Calculated properties

[r2SCAN] Nb2Ru2CN2 in Imm2, orthorhombic: average DOS within approximately ±0.2 eV of the Fermi level = 0.437 states/eV per atom